formula; case; method; remark; isotropic ³³S hyperfine constant [MHz]; b(³³S) [A∥ = a + 2b] [MHz]
baddeleyite-type hafnia; Ta_Hf-S_O, charge 0, spin 1/2, on the O site with 3 Hf at a mean 2.08 Å, about C1 symmetry, nucleus: S with 1 Ta at 2.32 Å, 2 Hf at 2.38 to 2.53 Å and 1 O at 2.66 Å, part of the defect, 2.32 Å from the atom with the most spin; PBEsol on HSE06 geometries; the isotropic part lacks core polarization; -5.71; 1.30